DFT results

Formula, Symmetry, Theory, Result
indium gallium tungsten oxide InGaWO6, "P-31c, trigonal", r2SCAN meta-GGA, rms displacement along one axis at 0 K (In) 0.033 Å; rms displacement along one axis at 0 K (Ga) 0.038 Å; rms displacement along one axis at 0 K (W) 0.028 Å; rms displacement along one axis at 0 K (O) 0.053 Å
silver palladium sulfide AgPd2S3, "P-3m1, trigonal", r2SCAN meta-GGA, rms displacement along one axis at 0 K (Ag) 0.048 Å; rms displacement along one axis at 0 K (Pd) 0.037 Å; rms displacement along one axis at 0 K (S) 0.051 Å
MnFe2Sb2(PO4)6, "R-3, rhombohedral", r²SCAN+U, rms displacement along one axis at 0 K (Mn) 0.053 Å; rms displacement along one axis at 0 K (Fe) 0.040 Å; rms displacement along one axis at 0 K (Sb) 0.030 Å; rms displacement along one axis at 0 K (P) 0.039 Å; rms displacement along one axis at 0 K (O) 0.061 Å
GaGeTe, R-3m, r²SCAN+rVV10, rms displacement along one axis at 0 K (Ga) 0.046 Å; rms displacement along one axis at 0 K (Ge) 0.043 Å; rms displacement along one axis at 0 K (Te) 0.041 Å
Ga2TeS2, I41md, r²SCAN+rVV10, rms displacement along one axis at 0 K (Ga) 0.045 Å; rms displacement along one axis at 0 K (Te) 0.045 Å; rms displacement along one axis at 0 K (S) 0.051 Å
barium magnesium arsenide Ba2MgAs2, "Cmc21, orthorhombic", r²SCAN+rVV10, rms displacement along one axis at 0 K (Ba) 0.041 Å; rms displacement along one axis at 0 K (Mg) 0.061 Å; rms displacement along one axis at 0 K (As) 0.045 Å
HfTeSe, "C2/m, monoclinic", r²SCAN+rVV10, rms displacement along one axis at 0 K (Hf) 0.035 Å; rms displacement along one axis at 0 K (Te) 0.037 Å; rms displacement along one axis at 0 K (Se) 0.041 Å
Dy2O2(SO4), "C2/c, monoclinic", r2SCAN meta-GGA, rms displacement along one axis at 0 K (Dy) 0.030 Å; rms displacement along one axis at 0 K (S) 0.039 Å; rms displacement along one axis at 0 K (O) 0.057 Å
θ-TaN, "P-6m2, hexagonal", r2SCAN meta-GGA, rms displacement along one axis at 0 K (Ta) 0.022 Å; rms displacement along one axis at 0 K (N) 0.047 Å
Hf2ZrPt4Sb4, I-42m, r2SCAN meta-GGA, rms displacement along one axis at 0 K (Hf) 0.029 Å; rms displacement along one axis at 0 K (Zr) 0.033 Å; rms displacement along one axis at 0 K (Pt) 0.030 Å; rms displacement along one axis at 0 K (Sb) 0.033 Å
BaGe4O9, "P321, trigonal", r2SCAN meta-GGA, rms displacement along one axis at 0 K (Ba) 0.040 Å; rms displacement along one axis at 0 K (Ge) 0.035 Å; rms displacement along one axis at 0 K (O) 0.056 Å
manganese gallium selenide Mn5GaSe8, "F-43m, cubic", r2SCAN meta-GGA, rms displacement along one axis at 0 K (Mn) 0.049 Å; rms displacement along one axis at 0 K (Ga) 0.045 Å; rms displacement along one axis at 0 K (Se) 0.045 Å
K3Gd(BH4)6, "P21/c, monoclinic", r2SCAN meta-GGA, rms displacement along one axis at 0 K (K) 0.077 Å; rms displacement along one axis at 0 K (Gd) 0.043 Å; rms displacement along one axis at 0 K (B) 0.086 Å; rms displacement along one axis at 0 K (H) 0.168 Å
Sr2H3I, "P-3m1, trigonal", r2SCAN meta-GGA, rms displacement along one axis at 0 K (Sr) 0.046 Å; rms displacement along one axis at 0 K (H) 0.154 Å; rms displacement along one axis at 0 K (I) 0.044 Å
Mg2Cd3TeS4, "I-4m2, tetragonal", r²SCAN+rVV10, rms displacement along one axis at 0 K (Mg) 0.060 Å; rms displacement along one axis at 0 K (Cd) 0.047 Å; rms displacement along one axis at 0 K (Te) 0.043 Å; rms displacement along one axis at 0 K (S) 0.054 Å
lithium molybdenum oxide LiMoO2, "R-3m, rhombohedral", r²SCAN+U, rms displacement along one axis at 0 K (Li) 0.098 Å; rms displacement along one axis at 0 K (Mo) 0.034 Å; rms displacement along one axis at 0 K (O) 0.054 Å